{"compound": "WO((CH3)3CN)* → WO* + (CH3)3CN* on the W(110) surface", "method": "rev-vdW-DF2", "remark": "an earlier saddle may be higher", "W-C bond length in the transition state (breaking bond) [angstrom]": 2.83, "TS imaginary mode frequency with a frozen slab (absolute value) [cm-1]": 35, "net adsorbate charge at the transition state from Bader analysis [e]": -1.43, "zero-point energy correction to the forward activation energy [eV]": -0.02}
{"compound": "W(CH2)* → W* + CH2* step on silicon-terminated tetragonal WSi2(112)", "method": "rev-vdW-DF2", "W-C bond length in the transition state (breaking bond) [angstrom]": 2.37, "TS imaginary mode frequency with a frozen slab (absolute value) [cm-1]": 312, "net adsorbate charge at the transition state from Bader analysis [e]": -0.74, "zero-point energy correction to the forward activation energy [eV]": -0.03}